Formula, System, Method, Remark, Base-10 logarithm of the unimolecular rate constant from the adsorbed state in s⁻¹ at 250 °C
"SiOCH model surface of methylated a-SiO₂ (2.8 Si-CH₃/nm², 1.4 OH/nm²)", "reaction Hacac → acac* + H* (by O-H scission, opening one of the surface's Si-O bonds; Hacac = acetylacetone (enol)), surface cell area 1.45 nm², p = 10 Pa", transition-state theory on HSE06-D3(BJ)//r²SCAN+rVV10, r2SCAN+rVV10 missed its lab check on sticking probabilities; a lower path may exist; one patch of a glass that a learned potential made; the slab may have a lower form; with estimated vibrations, -4.7